Relaxed structures from a DFT study of Si on P's site at the In core of the 30° Shockley partial in InP (F-43m)

They can include metastable forms and reference structures, such as a clean host or a free molecule. Learned potentials proposed many of the starting structures, and made any amorphous part.

The defect in the dipole's cell (In288P287Si, charge +1), relaxed in r2SCAN:
576
Lattice="22.3452 -20.4671 0.9988 21.172 20.4671 -0.9253 0 0 16.707" pbc="T T T"
P 13.006 9.782 -0.401
P 27.511 9.782 -0.251
In 15.435 10.624 -0.276
In 29.907 10.643 -0.342
P 15.466 13.184 -0.258
P 17.896 6.385 -0.224
P 25.142 6.374 -0.184
In 20.312 7.228 -0.186
In 27.542 7.23 -0.237
P 20.283 9.783 -0.209
In 22.695 10.63 -0.2
P 22.696 13.186 -0.169
In 17.886 14.045 -0.183
In 25.101 14.037 -0.201
P 22.809 2.966 -0.096
In 17.97 3.834 -0.15
In 25.209 3.82 -0.111
P 17.957 16.604 -0.103
P 25.126 16.592 -0.123
In 20.381 17.472 -0.072
In 15.861 0.442 0.038
In 22.945 0.414 0.037
P 13.523 -0.479 0.14
In 20.702 -2.984 0.174
In 13.548 -3.033 0.292
In 27.981 -2.997 0.259
P 30.526 -7.237 0.399
P 32.976 -3.752 0.392
In 11.174 -6.563 0.481
In 32.947 -6.338 0.491
P 11.225 -4.049 0.491
P 8.736 -7.283 0.617
In 6.343 -3.006 0.733
In 35.427 -2.922 0.818
P 6.391 -0.443 0.865
In 4.056 0.469 0.98
P 42.938 -0.435 1.075
In 40.537 0.425 1.12
P 35.606 -0.38 1.233
P 4.407 3.003 1.237
In 6.859 3.832 1.3
P 6.921 6.388 1.419
In 35.927 3.901 1.505
P 9.973 -0.636 1.628
P 35.967 6.449 1.555
In 9.359 7.201 1.618
P 11.892 2.92 1.717
P 33.52 3.132 1.705
In 31.134 7.311 1.729
P 31.127 9.85 1.739
In 11.795 10.666 1.667
In 14.303 3.823 1.846
P 14.245 6.379 1.766
P 28.757 6.396 1.847
P 16.655 9.78 1.821
In 26.308 10.631 1.845
In 28.81 3.841 1.932
P 21.525 6.377 1.911
In 16.669 7.223 1.853
In 23.934 7.225 1.905
P 23.902 9.781 1.886
In 19.073 10.633 1.878
P 19.091 13.192 1.907
P 26.302 13.186 1.874
In 21.504 14.046 1.928
P 31.256 -0.454 2.039
P 19.186 2.974 1.961
P 26.42 2.97 1.984
In 21.597 3.822 1.983
P 21.563 16.604 2.011
In 23.974 17.47 1.99
P 24.161 -0.446 2.136
In 12.243 0.41 2.142
In 19.354 0.426 2.143
In 26.55 0.417 2.125
In 21.932 -16.619 2.235
P 16.952 -0.425 2.188
P 19.524 -17.483 2.276
P 22.003 -14.061 2.326
In 24.42 -13.212 2.336
In 21.992 -6.393 2.341
P 21.924 -3.839 2.268
In 17.103 -2.978 2.3
In 24.335 -2.997 2.282
In 33.51 0.657 2.323
In 17.202 -13.185 2.39
P 24.442 -10.653 2.37
P 17.2 -10.632 2.421
In 19.609 -9.79 2.372
In 26.863 -9.812 2.418
P 26.852 -7.252 2.389
P 19.58 -7.235 2.357
In 14.752 -6.398 2.445
P 14.709 -3.843 2.407
P 29.227 -3.847 2.372
In 31.644 -2.964 2.411
In 29.274 -6.407 2.467
In 9.959 -3.1 2.473
P 31.727 -10.69 2.564
In 12.373 -9.807 2.566
P 12.355 -7.259 2.607
P 34.163 -7.224 2.605
In 7.53 -6.435 2.714
In 36.599 -6.403 2.813
P 7.556 -3.884 2.772
In 7.821 0.43 2.798
P 36.66 -3.841 2.891
In 39.107 -3.008 2.995
P 2.97 -0.437 3.086
In 0.581 0.437 3.132
P 39.367 -0.457 3.205
In 36.98 0.379 3.288
P 8.134 2.929 3.373
P 37.1 2.963 3.55
In 10.591 3.723 3.744
P 10.584 6.307 3.728
In 34.773 7.284 3.658
In 32.382 3.991 3.826
P 32.347 6.518 3.806
In 13 7.209 3.836
P 13.006 9.782 3.774
In 29.92 10.668 3.84
In 27.55 7.244 3.937
P 27.521 9.798 3.927
In 15.432 10.629 3.896
P 15.458 13.192 3.911
P 15.527 2.969 3.972
P 30.041 2.971 3.995
In 17.953 3.815 4.032
P 17.889 6.371 3.954
P 25.15 6.381 3.994
In 20.305 7.225 3.992
P 20.284 9.782 3.969
In 22.697 10.636 3.976
P 22.711 13.195 4.007
In 17.882 14.038 3.998
In 25.12 14.055 3.975
P 22.817 2.971 4.082
In 25.216 3.827 4.065
P 17.948 16.597 4.088
P 25.185 16.616 4.053
In 20.368 17.463 4.11
P 27.745 -0.453 4.235
P 20.586 -0.436 4.223
In 15.662 0.426 4.238
In 22.978 0.421 4.22
In 30.132 0.395 4.176
P 23.13 -17.473 4.319
In 25.551 -16.612 4.33
In 18.32 -16.622 4.374
P 25.628 -14.055 4.428
In 20.799 -13.205 4.421
P 23.206 -7.242 4.437
In 18.378 -6.39 4.448
P 18.318 -3.837 4.382
P 25.562 -3.848 4.388
In 20.72 -2.988 4.353
In 27.979 -3 4.434
P 13.222 -0.433 4.368
P 18.39 -14.061 4.462
In 28.053 -13.211 4.498
P 20.812 -10.646 4.458
P 28.09 -10.649 4.517
In 16.003 -9.791 4.521
In 23.227 -9.8 4.455
P 15.974 -7.241 4.516
In 25.625 -6.405 4.466
In 13.474 -2.983 4.473
P 13.601 -10.644 4.619
In 30.518 -9.803 4.632
P 30.533 -7.228 4.572
P 32.989 -3.733 4.552
In 11.11 -6.351 4.668
In 32.952 -6.322 4.663
P 11.055 -3.761 4.685
P 8.729 -7.249 4.798
In 6.43 -2.999 4.902
In 35.464 -2.98 4.989
P 6.733 -0.439 4.991
In 4.287 0.428 5.125
In 33.605 0.657 5.133
P 42.895 -0.445 5.268
In 40.515 0.431 5.326
P 35.851 -0.474 5.421
P 4.444 2.982 5.402
In 6.882 3.815 5.458
P 6.932 6.378 5.582
In 35.966 3.914 5.651
P 35.982 6.457 5.729
In 9.363 7.202 5.786
In 11.794 10.666 5.841
P 11.84 2.886 5.924
P 33.582 3.105 5.88
P 14.23 6.356 5.946
In 31.138 7.302 5.91
P 31.128 9.843 5.918
In 14.272 3.793 6.034
P 28.759 6.393 6.019
In 16.657 7.212 6.027
P 16.649 9.772 5.992
In 26.304 10.628 6.02
P 19.189 2.975 6.134
In 28.82 3.836 6.059
P 21.524 6.378 6.086
In 23.932 7.227 6.077
P 23.898 9.781 6.062
In 19.068 10.627 6.054
P 19.091 13.187 6.084
P 26.294 13.181 6.057
In 21.505 14.045 6.101
P 26.429 2.971 6.158
In 21.597 3.825 6.156
P 21.569 16.604 6.183
In 23.979 17.479 6.151
P 16.969 -0.435 6.285
P 24.174 -0.441 6.33
P 31.502 -0.375 6.254
In 19.363 0.426 6.28
In 26.568 0.419 6.315
P 19.52 -17.477 6.45
In 21.93 -16.612 6.412
P 22.002 -14.054 6.503
In 24.417 -13.198 6.513
P 24.446 -10.64 6.545
P 19.583 -7.231 6.541
In 21.995 -6.391 6.522
P 14.709 -3.852 6.533
P 21.929 -3.835 6.455
P 29.263 -3.819 6.54
In 17.101 -2.986 6.456
In 24.341 -2.994 6.462
In 17.216 -13.178 6.563
P 17.205 -10.626 6.605
In 19.615 -9.786 6.552
In 26.869 -9.799 6.596
P 26.866 -7.237 6.565
In 14.757 -6.405 6.601
In 29.291 -6.386 6.64
In 31.683 -2.916 6.579
In 12.102 0.403 6.563
P 31.728 -10.69 6.738
In 12.372 -9.811 6.696
P 12.357 -7.266 6.694
P 34.162 -7.224 6.778
In 7.522 -6.446 6.907
In 9.923 -3.099 6.914
In 36.602 -6.423 7
P 7.524 -3.901 6.995
P 36.663 -3.864 7.084
In 39.101 -3.003 7.185
P 3.003 -0.426 7.181
In 7.677 0.446 7.225
In 0.608 0.438 7.264
P 39.36 -0.45 7.423
In 36.998 0.468 7.479
P 8.088 2.964 7.575
P 9.93 -0.627 7.739
P 37.123 3.015 7.725
In 34.769 7.309 7.821
In 10.559 3.741 7.94
P 10.573 6.319 7.907
P 13.005 9.782 7.948
In 32.372 3.928 7.955
P 32.364 6.47 7.976
In 12.995 7.21 8.011
In 29.906 10.645 8.017
P 15.554 2.975 8.145
P 17.893 6.387 8.129
In 27.541 7.231 8.107
P 20.281 9.785 8.147
P 27.51 9.783 8.101
In 15.435 10.618 8.073
P 15.467 13.178 8.091
P 30.02 3.003 8.167
In 17.966 3.837 8.203
In 25.209 3.824 8.232
P 25.14 6.377 8.169
In 20.309 7.23 8.167
In 22.693 10.632 8.153
P 22.694 13.188 8.187
In 17.887 14.042 8.175
In 25.099 14.039 8.154
P 25.126 16.593 8.234
In 30.212 0.458 8.295
P 22.809 2.969 8.256
P 17.956 16.602 8.269
In 20.382 17.469 8.288
P 20.543 -0.43 8.402
P 27.829 -0.438 8.399
In 15.857 0.443 8.391
In 22.946 0.417 8.395
P 23.139 -17.473 8.487
In 25.562 -16.614 8.49
In 20.704 -2.982 8.528
P 13.52 -0.479 8.493
In 18.357 -16.606 8.559
P 25.632 -14.057 8.594
P 18.4 -14.048 8.641
In 20.809 -13.197 8.601
P 20.821 -10.639 8.635
In 23.235 -9.793 8.633
P 23.218 -7.236 8.613
In 18.365 -6.383 8.626
In 25.637 -6.395 8.641
P 18.297 -3.827 8.56
P 25.584 -3.835 8.562
In 13.547 -3.033 8.645
In 28.004 -2.993 8.601
In 28.06 -13.224 8.665
P 28.09 -10.658 8.691
In 15.989 -9.782 8.697
P 15.956 -7.228 8.696
P 30.527 -7.234 8.749
P 32.972 -3.753 8.731
P 13.574 -10.609 8.792
In 30.516 -9.811 8.808
In 11.173 -6.563 8.835
In 32.948 -6.344 8.843
P 11.224 -4.048 8.845
P 8.735 -7.282 8.974
In 6.342 -3.004 9.089
In 35.43 -3.014 9.163
P 6.39 -0.442 9.222
In 4.056 0.469 9.341
P 42.962 -0.439 9.441
P 35.753 -0.456 9.509
In 40.574 0.432 9.508
P 4.405 3.003 9.592
In 6.857 3.83 9.654
In 35.997 3.941 9.831
P 6.919 6.386 9.772
P 35.976 6.476 9.893
P 9.973 -0.636 9.982
In 33.599 0.658 10.007
In 9.357 7.197 9.971
In 11.792 10.655 10.019
P 11.891 2.92 10.07
P 33.578 3.149 10.071
P 14.243 6.38 10.119
In 31.144 7.292 10.069
P 31.131 9.834 10.09
In 14.301 3.824 10.2
In 28.799 3.852 10.243
P 28.758 6.402 10.193
In 16.667 7.225 10.208
P 16.652 9.782 10.176
P 23.9 9.783 10.239
In 19.07 10.634 10.234
In 26.305 10.632 10.196
P 26.301 13.186 10.227
P 19.182 2.976 10.312
P 26.419 2.971 10.327
In 21.592 3.825 10.332
P 21.521 6.379 10.263
In 23.93 7.228 10.255
P 19.087 13.192 10.267
In 21.501 14.046 10.285
In 23.972 17.47 10.348
P 21.561 16.604 10.373
P 16.947 -0.426 10.54
P 24.187 -0.44 10.481
P 31.405 -0.434 10.47
In 12.242 0.41 10.496
In 19.347 0.428 10.493
In 26.583 0.42 10.458
P 19.538 -17.474 10.635
In 21.947 -16.613 10.591
P 21.933 -3.833 10.62
In 24.346 -2.992 10.633
P 22.009 -14.055 10.682
In 17.218 -13.173 10.739
In 24.425 -13.206 10.689
P 24.447 -10.646 10.723
In 19.616 -9.783 10.724
P 19.586 -7.229 10.709
P 26.861 -7.242 10.742
In 21.998 -6.388 10.693
P 29.251 -3.829 10.723
In 17.101 -2.978 10.653
P 17.205 -10.623 10.773
In 26.868 -9.805 10.771
In 14.751 -6.399 10.798
In 29.285 -6.399 10.82
P 14.707 -3.844 10.76
In 9.959 -3.1 10.828
In 31.687 -3.001 10.791
P 31.723 -10.695 10.917
In 12.374 -9.81 10.916
P 12.355 -7.263 10.96
P 34.157 -7.237 10.958
In 7.529 -6.433 11.069
P 7.556 -3.883 11.126
In 36.597 -6.428 11.168
In 7.822 0.43 11.153
P 36.642 -3.875 11.255
In 39.075 -3 11.353
P 2.969 -0.438 11.448
P 39.318 -0.439 11.548
In 0.58 0.436 11.505
In 36.952 0.485 11.663
P 8.134 2.928 11.727
P 37.125 3.041 11.899
In 34.781 7.277 12.013
In 10.591 3.722 12.098
P 10.583 6.305 12.082
P 32.357 6.487 12.149
P 13.004 9.78 12.129
In 32.33 3.959 12.175
In 13 7.207 12.19
In 29.921 10.665 12.186
P 15.526 2.97 12.325
P 29.991 3.004 12.343
P 17.887 6.373 12.308
P 25.146 6.383 12.342
In 20.304 7.224 12.346
In 27.545 7.247 12.284
P 20.283 9.782 12.323
P 27.521 9.799 12.276
In 15.43 10.63 12.255
In 22.696 10.635 12.33
P 15.452 13.193 12.276
In 25.12 14.054 12.33
P 22.812 2.971 12.428
In 17.952 3.817 12.386
In 25.208 3.83 12.407
P 22.711 13.194 12.362
In 17.873 14.048 12.352
P 17.929 16.609 12.443
P 25.187 16.615 12.407
In 30.134 0.463 12.528
In 20.353 17.467 12.465
P 27.773 -0.451 12.572
P 20.583 -0.437 12.567
In 15.661 0.426 12.592
In 22.974 0.42 12.555
P 23.129 -17.474 12.68
In 18.358 -16.591 12.735
In 25.55 -16.614 12.688
P 18.318 -3.838 12.734
P 25.572 -3.841 12.74
In 20.72 -2.989 12.703
P 13.221 -0.434 12.721
P 25.624 -14.058 12.783
P 18.399 -14.035 12.819
In 20.81 -13.191 12.777
P 20.817 -10.635 12.812
In 23.233 -9.793 12.808
P 23.211 -7.236 12.79
In 18.377 -6.391 12.801
In 25.631 -6.4 12.82
In 13.474 -2.984 12.827
In 27.993 -3.004 12.789
In 28.049 -13.218 12.852
P 28.081 -10.657 12.871
In 16.001 -9.793 12.874
P 15.973 -7.244 12.869
P 30.512 -7.249 12.93
P 32.959 -3.799 12.927
P 13.599 -10.651 12.971
In 30.508 -9.82 12.986
In 11.111 -6.354 13.021
In 32.934 -6.373 13.026
P 11.056 -3.764 13.038
P 8.73 -7.252 13.148
In 6.43 -2.998 13.256
In 35.408 -2.986 13.333
P 6.735 -0.439 13.346
In 4.289 0.427 13.483
P 42.855 -0.439 13.624
Si 35.675 -0.454 13.664
In 40.459 0.425 13.692
P 4.444 2.981 13.758
In 6.882 3.814 13.812
P 6.93 6.375 13.936
In 35.971 3.914 14.03
P 35.972 6.458 14.093
In 9.362 7.198 14.141
In 33.513 0.681 14.161
In 11.793 10.658 14.199
P 11.841 2.886 14.278
P 33.533 3.181 14.262
P 14.23 6.357 14.301
In 31.138 7.298 14.253
P 16.648 9.773 14.349
P 31.128 9.839 14.261
In 14.274 3.793 14.389
In 28.782 3.858 14.434
P 21.525 6.376 14.439
P 28.752 6.407 14.368
In 16.657 7.213 14.383
In 23.933 7.224 14.432
P 23.9 9.778 14.415
In 19.067 10.63 14.407
In 26.305 10.626 14.374
P 19.089 13.189 14.433
P 26.296 13.178 14.41
P 19.191 2.974 14.486
P 26.405 2.969 14.502
In 21.599 3.823 14.509
In 21.503 14.046 14.453
P 21.566 16.605 14.531
In 23.977 17.479 14.502
P 16.969 -0.436 14.637
In 19.364 0.425 14.629
In 26.541 0.417 14.641
P 24.154 -0.446 14.664
P 31.328 -0.42 14.652
P 19.51 -17.481 14.816
In 21.922 -16.615 14.773
P 21.925 -3.838 14.806
In 17.101 -2.987 14.809
In 24.337 -2.997 14.814
P 21.998 -14.057 14.86
In 17.209 -13.177 14.924
In 24.413 -13.201 14.869
P 24.442 -10.644 14.9
In 19.612 -9.787 14.907
P 19.58 -7.232 14.894
P 26.857 -7.243 14.921
In 21.993 -6.393 14.875
P 14.709 -3.854 14.886
P 29.243 -3.831 14.907
In 12.104 0.403 14.917
P 17.201 -10.626 14.961
In 26.864 -9.805 14.952
P 12.357 -7.271 15.048
In 14.757 -6.407 14.955
In 29.28 -6.399 15.001
In 31.673 -2.974 14.96
P 31.726 -10.695 15.092
In 12.373 -9.817 15.052
P 34.16 -7.236 15.14
In 7.524 -6.448 15.257
P 7.526 -3.903 15.347
In 9.925 -3.099 15.267
In 36.594 -6.409 15.365
P 36.631 -3.856 15.445
In 39.064 -2.992 15.538
P 2.993 -0.426 15.531
In 0.594 0.435 15.611
In 7.681 0.447 15.578
P 39.247 -0.431 15.773
In 36.832 0.462 15.832
P 8.09 2.964 15.929
P 9.932 -0.627 16.092
P 37.095 3.011 16.108
In 34.763 7.301 16.197
In 10.56 3.741 16.295
P 10.574 6.319 16.262
P 32.344 6.501 16.334
In 32.319 3.966 16.373
In 12.996 7.21 16.368
P 15.557 2.974 16.499
P 29.976 3.011 16.521
P 27.724 -0.451 16.743
In 30.081 0.466 16.69
P 23.136 -17.476 16.843
In 25.559 -16.616 16.844
P 20.541 -0.432 16.753
In 18.326 -16.611 16.918
P 25.63 -14.059 16.948
P 18.295 -3.829 16.913
P 25.565 -3.847 16.917
P 18.39 -14.053 16.998
In 20.8 -13.202 16.956
In 28.059 -13.226 17.019
P 28.089 -10.66 17.045
P 20.815 -10.645 16.989
In 23.229 -9.8 16.988
P 23.209 -7.243 16.968
In 18.363 -6.385 16.98
In 25.626 -6.404 16.998
In 15.986 -9.784 17.055
P 15.954 -7.23 17.051
P 13.573 -10.614 17.151
In 30.515 -9.812 17.161
